Calculated properties

Within HSE06, the (10-11) surface of CdI2-type MgI2 (P-3m1) (ending in I over Mg, from the bulk band edges) is found to have an E_vac − E_VBM of 7.46 eV.
The (101) surface of Ba2Yb(BO3)2Cl (P21/m) (ending in Cl over 2 O, from the bulk band edges) was studied in r2SCAN, where its E_vac − E_VBM equals 6.07 eV.
Within r²SCAN+rVV10, the (0001) surface of BaMg2Bi2 (P-3m1) (ending in Mg over Bi, from the bulk band edges) is found to have an E_vac − E_VBM of 3.99 eV.
Within r²SCAN+rVV10, the (010) surface plane of C₁₂H₁₀N₂O₄SZn (C2/c) (2 O termination above S, 2 O, half a plane of H, Zn, C₂H₂, C₂N₂ and C₄H₂, from the bulk band edges) is found to have an E_vac − E_VBM of 8.67 eV.
Within HSE06, the (101̄) surface plane of α-Bi₂O₃ (Bi (out of BiO) termination above O (out of BiO) and Bi, from the bulk band edges) is found to have an E_vac − E_VBM of 5.35 eV.
The (112̄0) surface plane of NbPr₃O₄Cl₆ (P6₃/m) (Cl (out of OCl) termination above Cl, Cl, Cl (out of PrCl), Pr (out of PrCl), Pr, O (out of OCl) and OCl, from the bulk band edges) was studied in r2SCAN (remark: 4f levels left out), where its E_vac − E_VBM equals 8.73 eV.
Within HSE06, the (010) surface of CuCo3(PO4)4 (Pm) (ending in 2 O over Co2P2O4, 2 O and 2 O, from the bulk band edges) is found to have an E_vac − E_VBM of 9.50 eV.
Within HSE06, the (101) surface plane of GeF₂ (P2₁2₁2₁) (Ge termination above F, from the bulk band edges) is found to have an E_vac − E_VBM of 7.17 eV.
The (101̄) surface plane of SrSeO₃ (P2₁/m) (Se termination above 2 O, from the bulk band edges) was studied in HSE06, where its E_vac − E_VBM equals 6.76 eV.
Within r²SCAN+U, the (100) surface plane of Ti₆Ba₂O₁₃ (C2/m) (Ba termination above O, from the bulk band edges) is found to have an E_vac − E_VBM of 2.98 eV.
Within HSE06, the (110) surface plane of InCuSiTe₄ (I4̄) (Te termination above Si, from the bulk band edges) is found to have an E_vac − E_VBM of 5.58 eV.
The (110) surface plane of MnKHP₃O₁₀ (C2/c) (half a plane of MnH termination above K, from the bulk band edges) was studied in r²SCAN+U, where its E_vac − E_VBM equals 6.39 eV.
The (112) surface plane of ordered MgSe₀.₂S₀.₈ (I4/mmm) (MgS termination above MgS, MgS and MgS, from the bulk band edges) was studied in r2SCAN, where its E_vac − E_VBM equals 5.57 eV.
Within r2SCAN, the (111̄) surface plane of AgSiF₅ (C2/c) (Ag termination above F, from the bulk band edges) is found to have an E_vac − E_VBM of 6.70 eV.
Within r²SCAN+rVV10, the (210) surface plane of ordered Mg₀.₂₅Hg₀.₇₅Se (P4̄3m) (half a plane of Hg termination above half a plane of Se, Mg (out of MgHg) and 2 Se, from the bulk band edges) is found to have an E_vac − E_VBM of 5.57 eV.
Within r2SCAN, the (011̄1) surface plane of beta2-ThNa₂F₆ (half a plane of F termination above F and F, from the bulk band edges) is found to have an E_vac − E_VBM of 9.60 eV.
The (100) surface of AlH2P3O10·2H2O (P2/c) (ending in H over H and 2 O, from the bulk band edges) was studied in HSE06, where its E_vac − E_VBM equals 9.18 eV.
Within HSE06, the (3̄11) surface plane of Y₁₁Gd₅O₂₄ (P1) (3 O termination above 3 O, 3 O, 3 O and Gd₃Y₃, from the bulk band edges) is found to have an E_vac − E_VBM of 6.73 eV.
Within HSE06, the (010) surface plane of RbSbO₂ (C2/c) (Rb termination above Sb, from the bulk band edges) is found to have an E_vac − E_VBM of 4.27 eV.
Within r²SCAN+U+rVV10, the (101̄1) surface plane of MnCsI₃ (P6₃/mmc) (half a plane of I termination above CsI, from the bulk band edges) is found to have an E_vac − E_VBM of 6.03 eV.
The (100) surface plane of Ca₂Ge (Pnma) (Ca termination above Ca and 2 Ge, from the bulk band edges) was studied in r2SCAN, where its E_vac − E_VBM equals 2.38 eV.
Within HSE06, the (001) surface plane of Cu₃Ga₂Se₆O₁₈ (P2₁/c) (O (out of SeO) termination above half a plane of O, Se (out of SeO) and 2 O, from the bulk band edges) is found to have an E_vac − E_VBM of 8.57 eV.
The (01-12) surface of Ca4PdO6 (R-3c) (ending in half a plane of Ca over O, from the bulk band edges) was studied in r2SCAN, where its E_vac − E_VBM equals 2.81 eV.
The (10-10) surface of BaCa(CO3)2 (P321) (ending in O over O and Ca, from the bulk band edges) was studied in r2SCAN, where its E_vac − E_VBM equals 6.55 eV.